Calculated properties

G0W0@r2SCAN run on BiSn2O6 (P4_2/mnm) finished: quasiparticle band narrowing at the Fermi energy (G₀W₀ on top of r²SCAN) = -13 %, occupied bandwidth from G₀W₀ on top of r²SCAN = 9.88 eV, Z(EF) from r2SCAN-based G0W0 = 0.58
G0W0@r2SCAN run on SnNb2O5F (Pmm2) finished: quasiparticle band narrowing at the Fermi energy (G₀W₀ on top of r²SCAN) = 8 %, occupied bandwidth from G₀W₀ on top of r²SCAN = 0.63 eV, Z(EF) from r2SCAN-based G0W0 = 0.57
G0W0@r2SCAN run on WTe2I (Pmmn) finished: quasiparticle band narrowing at the Fermi energy (G₀W₀ on top of r²SCAN) = -3 %, occupied bandwidth from G₀W₀ on top of r²SCAN = 6.23 eV, Z(EF) from r2SCAN-based G0W0 = 0.69
G0W0@r2SCAN run on Rb3KBi4O12 (P4/mmm) finished: quasiparticle band narrowing at the Fermi energy (G₀W₀ on top of r²SCAN) = -4 %, occupied bandwidth from G₀W₀ on top of r²SCAN = 12.67 eV, Z(EF) from r2SCAN-based G0W0 = 0.52
G0W0@r2SCAN run on RbBiO3 (Pm-3m) finished: quasiparticle band narrowing at the Fermi energy (G₀W₀ on top of r²SCAN) = -2 %, occupied bandwidth from G₀W₀ on top of r²SCAN = 11.83 eV, Z(EF) from r2SCAN-based G0W0 = 0.51
G0W0@r2SCAN run on Sr2AlWO6 (Fm-3m) finished: quasiparticle band narrowing at the Fermi energy (G₀W₀ on top of r²SCAN) = 15 %, occupied bandwidth from G₀W₀ on top of r²SCAN = 0.47 eV, Z(EF) from r2SCAN-based G0W0 = 0.48
G0W0@r2SCAN run on NaBi3S4 (C2/m) finished: quasiparticle band narrowing at the Fermi energy (G₀W₀ on top of r²SCAN) = -1 %, occupied bandwidth from G₀W₀ on top of r²SCAN = 6.77 eV, Z(EF) from r2SCAN-based G0W0 = 0.72
G0W0@r2SCAN run on Ba2HfTaO6 (Fm-3m) finished: quasiparticle band narrowing at the Fermi energy (G₀W₀ on top of r²SCAN) = 8 %, occupied bandwidth from G₀W₀ on top of r²SCAN = 0.65 eV, Z(EF) from r2SCAN-based G0W0 = 0.63
G0W0@r2SCAN run on SbO2 (R32) finished: quasiparticle band narrowing at the Fermi energy (G₀W₀ on top of r²SCAN) = -10 %, occupied bandwidth from G₀W₀ on top of r²SCAN = 13.23 eV, Z(EF) from r2SCAN-based G0W0 = 0.64
G0W0@r2SCAN run on KTlSn2O6 (Fm-3m) finished: quasiparticle band narrowing at the Fermi energy (G₀W₀ on top of r²SCAN) = 9 %, occupied bandwidth from G₀W₀ on top of r²SCAN = 9.60 eV, Z(EF) from r2SCAN-based G0W0 = 0.49
G0W0@r2SCAN run on Sb5Se8 (F-43m) finished: quasiparticle band narrowing at the Fermi energy (G₀W₀ on top of r²SCAN) = -9 %, occupied bandwidth from G₀W₀ on top of r²SCAN = 5.59 eV, Z(EF) from r2SCAN-based G0W0 = 0.69
G0W0@r2SCAN run on MoO2F (P4/mmm) finished: quasiparticle band narrowing at the Fermi energy (G₀W₀ on top of r²SCAN) = 5 %, occupied bandwidth from G₀W₀ on top of r²SCAN = 10.14 eV, Z(EF) from r2SCAN-based G0W0 = 0.62